Calculated properties

SnCu8Sr7O16 (Cm)
functional: r²SCAN+U
magnetization M: 0.1 μB per atom

Al14Sr12O33 (P1)
functional: r2SCAN
magnetization M: 0.0 μB per atom

V5Sb4 (I4/m)
functional: PBEsol
magnetization M: 0.0 μB per atom

BaCrF4 (I4/mcm)
functional: PBEsol
magnetization M: 0.0 μB per atom